Computed values

compound; symmetry; method; result
Ni9GaB8; Cmcm, #63; DFT-r2SCAN; "mean Bader basin volume (Ni) 9.6 Å³; mean Bader basin volume (Ga) 12.0 Å³; mean Bader basin volume (B) 6.8 Å³"
SrYAgSe3; P2_1/m, #11; r²SCAN+rVV10; "mean Bader basin volume (Ag) 19.4 Å³; mean Bader basin volume (Sr) 19.5 Å³; mean Bader basin volume (Y) 15.0 Å³; mean Bader basin volume (Se) 33.9 Å³"
DyNi4Au; F-43m, #216; DFT-r2SCAN; "mean Bader basin volume (Dy) 13.9 Å³; mean Bader basin volume (Ni) 12.2 Å³; mean Bader basin volume (Au) 19.6 Å³"
Ca2CoPtO6; P-1, #2; r²SCAN+U; "mean Bader basin volume (Ca) 11.5 Å³; mean Bader basin volume (Co) 7.4 Å³; mean Bader basin volume (Pt) 11.6 Å³; mean Bader basin volume (O) 12.0 Å³"
NiCrO4; C2/m, #12; r²SCAN+U; "mean Bader basin volume (Ni) 8.7 Å³; mean Bader basin volume (Cr) 7.2 Å³; mean Bader basin volume (O) 13.8 Å³"
Mo2O4(PO4); P2_12_12_1, #19; r²SCAN+U; "mean Bader basin volume (Mo) 8.8 Å³; mean Bader basin volume (P) 2.8 Å³; mean Bader basin volume (O) 15.3 Å³"
Rb2LiInBr6; Fm-3m, #225; r²SCAN+rVV10; "mean Bader basin volume (Rb) 29.8 Å³; mean Bader basin volume (Li) 3.8 Å³; mean Bader basin volume (In) 14.6 Å³; mean Bader basin volume (Br) 38.0 Å³"
Rb2B2Se7; C2/c, #15; r²SCAN+rVV10; "mean Bader basin volume (Rb) 28.4 Å³; mean Bader basin volume (B) 6.4 Å³; mean Bader basin volume (Se) 33.0 Å³"
BaAg2Al3; C2/m, #12; DFT-r2SCAN; "mean Bader basin volume (Ba) 29.4 Å³; mean Bader basin volume (Ag) 30.2 Å³; mean Bader basin volume (Al) 15.7 Å³"
La4Ni2Zn3; C2/m, #12; DFT-r2SCAN; "mean Bader basin volume (La) 26.8 Å³; mean Bader basin volume (Ni) 19.0 Å³; mean Bader basin volume (Zn) 20.9 Å³"
TaRh2; I41/amd; DFT-r2SCAN; "mean Bader basin volume (Ta) 12.8 Å³; mean Bader basin volume (Rh) 15.9 Å³"
Bi2O2(SO4); C2/c, #15; DFT-r2SCAN; "mean Bader basin volume (Bi) 17.5 Å³; mean Bader basin volume (S) 3.4 Å³; mean Bader basin volume (O) 13.3 Å³"